{"compound": "gaseous La(iPrCp)", "system": "name: (isopropylcyclopentadienyl)lanthanum", "method": "PBE0-D3(BJ)//ωB97X-D3(BJ)", "remark": "not checked against measurements", "anion VDE [eV]": 0.62}
{"compound": "rutile cell of 16 TiO2 formula units with 1 Ti replaced with Ca and 1 O atom removed", "system": "lowest arrangement found, stress-free, space group Fmm2, the ideal rutile cell's axes a ≤ b", "method": "LDA", "remark": "the same calculation in PBEsol on the r2SCAN+rVV10 structure missed its lab check; the rutile cell can't hold a distortion that may lower it", "optical dielectric constant ε_opt (E ∥ a)": 6.64, "ion-clamped dielectric constant along b": 6.64, "ε∞ along c": 7.74}
{"compound": "MoO(C2H5)F3* + H* → MoOF3* + C2H6* on Mo(110)", "method": "harmonic transition-state theory on RPBE//rev-vdW-DF2", "base-10 logarithm of the per-site forward rate constant in s⁻¹ at 200 °C and unit coverages": 2.9, "base-10 logarithm of the per-site forward rate constant in s⁻¹ at 300 °C and unit coverages": 4.8, "base-10 logarithm of the per-site forward rate constant in s⁻¹ at 400 °C and unit coverages": 6.1, "log10 of the reverse rate constant in s⁻¹ at 300 °C, per site at unit coverages": -0.9}
{"compound": "amorphous InGaZnO4 of low density (5.53 g/cm³)", "system": "Ga atom (bonded to 4 O at 1.82 to 1.89 Å), defect-free, quenched sample 5", "method": "r²SCAN", "remark": "such values missed their lab check; a learned potential made the glass", "⁷¹Ga QCC (C_Q) [MHz]": 14.5, "ηQ": 0.52}